1. amorphous Ga-Zn oxide (Ga:Zn = 1:5), Zn atom (bonded to 4 O; 2.79 Å from the defect) at interstitial H (charge -1; as H on metal; nearest metals Zn at 1.8 Å, Zn at 1.8 Å, Zn at 2.6 Å, Zn at 2.8 Å and Zn at 2.8 Å): LAK on r²SCAN geometries (remark: such values missed their lab check; a learned potential made the glass; usually not the lowest form at this charge) C_Q(⁶⁷Zn) -22.8 MHz
2. a-InGaZnO (In:Ga:Zn = 1:3:6), Zn atom (with a share of the trapped electrons; neighbours O at 1.90, 1.99 and 2.07 Å; nearest metal Ga at 2.38 Å; 4.61 Å from the defect) at an O vacancy holding one H (charge -1; as H on metal; the missing O was bonded to 2 Ga and 1 Zn; nearest metals Ga at 1.7 Å, Zn at 1.9 Å, Ga at 2.5 Å, Zn at 3.2 Å and Ga at 3.3 Å): r2SCAN (remark: such values missed their lab check; a learned potential made the glass; it may ionize in a larger cell; metals trap two of the electrons, and in HSE06 such forms are almost never as stable as charge +1) C_Q(⁶⁷Zn) -23.7 MHz, electric field gradient asymmetry parameter 0.40
3. non-crystalline Ga-Zn oxide of metal composition Ga:Zn = 1:2, Zn atom (bonded to 4 O; 2.42 Å from the defect) at interstitial H (charge +1; as a hydroxyl; nearest metals Zn at 2.3 Å, Zn at 2.4 Å, Ga at 2.5 Å, Zn at 2.5 Å and Zn at 2.5 Å): HSE06 on r²SCAN geometries (remark: such values missed their lab check; a learned potential made the glass) C_Q(⁶⁷Zn) -14.8 MHz
4. non-crystalline In-Zn oxide of metal composition In:Zn = 1:5, Zn atom (bonded to 5 O; 3.86 Å from the defect) at interstitial H (charge +1; as a hydroxyl; nearest metals Zn at 2.2 Å, Zn at 2.4 Å, Zn at 2.6 Å, Zn at 2.7 Å and In at 2.8 Å): HSE06 on r²SCAN geometries (remark: such values missed their lab check; a learned potential made the glass) C_Q(⁶⁷Zn) 19.0 MHz
5. non-crystalline In-Zn oxide of metal composition In:Zn = 1:2, Zn atom (neighbours O at 1.96, 2.02, 2.02 and 2.07 Å; nearest metal Zn at 3.17 Å; 2.24 Å from the defect) at interstitial H (charge +1; as a hydroxyl; nearest metals Zn at 2.2 Å, Zn at 2.5 Å, In at 2.6 Å, In at 2.6 Å and In at 2.8 Å): r2SCAN (remark: such values missed their lab check; a learned potential made the glass) C_Q(⁶⁷Zn) -13.8 MHz, electric field gradient asymmetry parameter 0.84